Computed values

the aqueous oxidation of the Si-Si bond of SiHF-Si on an edge of a ten-atom cage cut from silicon and capped with H, as on a (100) face (a cluster model of silicon) by peracetic acid with HF, 3 further explicit waters, etchant at 1 mol/L, its parts already together, multistep oxidation by PBE0-D3(BJ)/SMD//B3LYP-D4 (remark: this method missed its lab check; the change with temperature is unreliable) → log10 of the per-bond transition state theory rate in s⁻¹ at 80 °C with 1 M preformed etchant complex 1.5
AuAl2 [Fm-3m], free-standing 0.77 nm diameter [110] nanowire, 11 atoms per repeat, as Al7Au4 by PBEsol on rescaled r²SCAN geometries → Fermi-level DOS per atom 0.445 states/(eV atom)
boron interstitial close to the SiO₂/Si₃N₄ interface, 1.1 Å into the amorphous Si3N4 from interface 2, bonded to 1 N + 2 O at charge +3, bonded to 1 N + 1 O + 1 Si at charge -1 by TASK (remark: one site in one model; a metastable level in HSE06; includes a wider rearrangement of the stack; its rebonding leaves an atom further out short of a bond; the defect moves or rebonds away from this site; the same calculation in HSE06 missed its lab check) → +3/+2 trap level above the valence band edge of amorphous Si₃N₄ 1.52 eV
the aqueous equilibrium [Ce(C2H4NO2)2(H2O)5]⁺ + C2H4NO2⁻ ⇌ [Ce(C2H4NO2)3(H2O)3] + 2 H2O, ligand, in any protonation state: glycinate by LC-ωPBE-D3(BJ)/SMD//B3LYP-D4 with no outer waters (remark: the same calculation in ωB97M-V/SMD missed its lab check; the method's mean absolute error on like measurements is 10.4 log units) → common logarithm of the equilibrium binding constant at 25 °C 8.2
theta-alumina, hafnium–vacancy defect pair (Hf_Al–V_Al), charge +1, spin 3/2, on the Al site with 4 O at a mean 1.77 Å and the Al site with 4 O at a mean 1.77 Å, about Cs symmetry, nucleus: Al with 6 O at 1.87 to 2.00 Å, 1.89 Å from the atom with the most spin, mean of 2 alike by DD-PBE0 on HSE06 geometries (remark: the ground state is unsure; the isotropic part lacks core polarization) → isotropic component of the aluminum-27 hyperfine interaction -7.53 MHz, ²⁷Al anisotropic hyperfine constant b (A∥ = a + 2b) 0.38 MHz
interstitial N at the coincidence interface of Si-terminated CoSi2(111) with bcc Ta(110), one impurity atom per 1.22 nm² at the lowest-energy interstitial site, commensurate at 5:8 surface unit cells, relative rotation 24.7°, Ta slab under 0.5% and -1.5% strain by DFT-r2SCAN (remark: not checked against measurements; an idealized interface, with no sites tried inside the Ta) → segregation energy from its most stable form, which pushes one Co off its site into an interstice, in bulk CoSi2 (negative if bound) -3.53 eV
ordered Mg₀.₂₅Zn₀.₇₅Se [P4̄3m], substitutional copper on the magnesium site (Cu_Mg), alloy with an ordered atomic arrangement by DFT-HSE06 (remark: this method missed its lab check on levels) → emission FWHM at room temperature for electron capture in charge state 0 0.28 eV
(100) surface of TiN, initially bare, with 8.4 oxygen atoms added per square nanometer, recoil ejection of TiO from the surface, single trajectory, E_recoil = 13.85 eV, TiO with its bridging ligands kicked collectively along the outward normal, 5 Ti–N + 1 O–Ti bonds to the surface, Ti depth 1.80 Å below the top atom, cell area 0.71 nm², 0 K by r²SCAN molecular dynamics → change in potential energy ΔU at t = 83.65 fs 8.62 eV, change in potential energy ΔU at t = 104.53 fs 9.40 eV, change in potential energy ΔU at t = 124.18 fs 9.47 eV, change in potential energy ΔU at t = 152.25 fs 9.98 eV, change in potential energy ΔU at t = 183.1 fs 9.47 eV
wurtzite aluminum nitride, germanium–lithium defect pair (Ge_Al–Li_Al), most stable geometry for each charge state by DFT-r2SCAN (remark: not checked against measurements) → relaxation volume in charge state 0 3.4 Å³, slope of the defect formation energy versus biaxial strain in the (001) plane (tensile positive) for charge state 0 -113 meV/%, minimum ∂E_form/∂ε over orientations, uniaxial tension along [100] with lateral relaxation, charge state 0 -42 meV/%, strain derivative of the defect formation energy for uniaxial stress along [100] (tensile strain positive), charge state 0, maximum over defect orientations -39 meV/%
amorphous In-Zn oxide (In:Zn = 1:3), O atom (bonded to 3 In and 1 Zn; 2.92 Å from the defect) at an O vacancy (charge 0; the missing O was bonded to 4 Zn; nearest metals Zn at 1.2 Å, Zn at 1.5 Å, Zn at 2.6 Å, Zn at 3.0 Å and Zn at 3.0 Å) by HSE06 on r²SCAN geometries (remark: such values missed their lab check; a learned potential made the glass; it may ionize in a larger cell; includes a lasting rearrangement of the glass) → ¹⁷O quadrupole coupling constant (C_Q) 3.36 MHz
amorphous multicomponent oxide with In, Ga and Zn cations in a mole ratio of 1:3:6, O atom (neighbours Zn at 2.03 Å (which has 4 O), Zn at 2.03 Å (4 O), In at 2.14 Å (5 O), In at 2.19 Å (4 O); 3.0 Å from the defect) at an O vacancy holding one H (charge 0; as H on metal; the missing O was bonded to 3 In and 1 Zn; nearest metals Zn at 2.3 Å, In at 2.3 Å, In at 2.3 Å, In at 2.6 Å and In at 3.0 Å) by DFT-r2SCAN (remark: not checked against measurements; a learned potential made the glass; it may ionize in a larger cell; this form is never the stable one in HSE06) → one-third of the trace of the ¹⁷O hyperfine tensor -173 MHz, ¹⁷O hyperfine coupling Axx (smallest-magnitude principal value) -165 MHz, principal ¹⁷O hyperfine coupling constant of intermediate magnitude -165 MHz, principal ¹⁷O hyperfine coupling constant of largest magnitude -190 MHz
isolated Ta adatom on free-standing 1H-phase monolayer MoS₂ with one S vacancy in the top surface, strained biaxially by +6% (tensile) by RPBE on r²SCAN+rVV10 geometries (remark: not checked against measurements) → energy barrier for penetration through the sheet from above, measured from the landing site 1.35 eV, permeation barrier through the sheet from the lower side, relative to the adsorption site where the atom lands 1.35 eV
Mg substituting for Ga near the pseudomorphic Al₀.₂₅Ga₀.₇₅N/GaN(0001) interface, in the GaN, 3.7 Å away from interface 1 with Al₀.₂₅Ga₀.₇₅N, gallium face (0001) by DFT-r2SCAN (remark: one site in one model; shallow levels aren't counted) → q (E_VBM ≤ EF ≤ E_CBM, GaN) -1 e
amorphous SiOCN with 11% H (modelled as Si40O40N18C10H14), reaction Si-O + HCl → Si-Cl + H-O of one molecule with one Si-O bond, at one 1.62 Å bond picked as typical, with the attacked Si bonded to 3 O and 1 N, and the leaving O to 2 Si at an angle of 120° to the bond, in the product by r²SCAN+rVV10 (remark: the glass is a bond-switching model; the attacked bond doesn't fully break) → Si–O distance (attacked atom to leaving atom) 1.80 Å, distance from the molecule-derived Cl to the attacked Si site 2.21 Å, d(Cl_molecule–H_transferred) 3.62 Å, O···H distance (leaving atom to transferred atom) 0.99 Å
ordered Mg₀.₅Zn₀.₅Se [P4̄m2], substitutional zirconium on the magnesium site (Zr_Mg), ordered alloy, chemical potentials referenced to the elemental phases by rev-vdW-DF2 with HSE06 band edges (remark: not checked against measurements) → defect formation enthalpy with the Fermi energy at midgap 1.06 eV, equilibrium charge state for a mid-gap Fermi level 2 e
unpassivated GaAs(110) surface, etch step CH3Cl(g) → CH3 (on 1 As) + Cl (on 1 Ga) (CH3Cl breaking its C-Cl bond), computational cell spanning 1.35 nm² in the surface plane by HSE06-D3(BJ)//r²SCAN+rVV10 (remark: not checked against measurements) → binding energy of the reactant to the surface (negative if bound) -0.57 eV, product energy minus the sum of the isolated reactant energies -1.57 eV